Calculated properties

According to GGA-PBEsol, MnAg2Au6Cu2 in C2/m has a ρ of 15.17 g/cc, an avg. NN distance rNN of 2.709 Å, an a of 14.16 Å, a b-axis length of 4.043 Å, a lattice constant c of 6.312 Å and a conventional unit-cell parameter β of 106.8 deg.

At the r²SCAN level, ordered Al0.5In0.25Ga0.25N in Cm, #8 shows a ρ of 5.149 g/cc, an avg. NN distance rNN of 1.926 Å, an a of 21.73 Å, a b-axis length of 3.225 Å, a lattice constant c of 5.608 Å and a conventional unit-cell parameter β of 104.8 deg.

According to r2SCAN+rVV10, SrGe2I3Br3 in Cm, #8 has a ρ of 4.462 g/cc, an avg. NN distance rNN of 2.908 Å, an a of 17.94 Å, a b-axis length of 4.287 Å, a lattice constant c of 8.380 Å and a conventional unit-cell parameter β of 99.77 deg.

At the r2SCAN+D3(BJ) level, Sb4As2S3Se6 in P-1, #2 shows a ρ of 5.300 g/cc, an avg. NN distance rNN of 2.605 Å, an a of 6.763 Å, a b-axis length of 6.767 Å, a lattice constant c of 9.790 Å and an average distance from Sb to its 6 nearest neighbors of 2.817 Å.

According to r²SCAN, InGa3AlAs3Sb2 in Cm has a ρ of 5.176 g/cc, an avg. NN distance rNN of 2.522 Å, an a of 34.41 Å, a b-axis length of 4.202 Å, a lattice constant c of 7.289 Å and a conventional unit-cell parameter β of 94.02 deg.

According to r²SCAN, Nb4CoRu3Al2 in C2, #5 has a ρ of 8.255 g/cc, an avg. NN distance rNN of 2.482 Å, an a of 8.317 Å, a b-axis length of 5.319 Å, a lattice constant c of 8.281 Å and a conventional unit-cell parameter β of 120.1 deg.

According to r²SCAN, ordered Ba0.5Sr0.5IrRh2In4 in P2/m, #10 has a ρ of 9.098 g/cc, an avg. NN distance rNN of 2.830 Å, an a of 7.803 Å, a b-axis length of 4.502 Å, a lattice constant c of 10.41 Å and a conventional unit-cell parameter β of 104.4 deg.

At the GGA-PBEsol level, ordered Sc2Te0.25S0.75 in I4mm, #107 shows a ρ of 3.835 g/cc, an avg. NN distance rNN of 2.620 Å, an a of 5.295 Å, a lattice constant c of 18.02 Å, an average distance from S to its 6 nearest neighbors of 2.667 Å and an average distance from Te to its 6 nearest neighbors of 2.761 Å.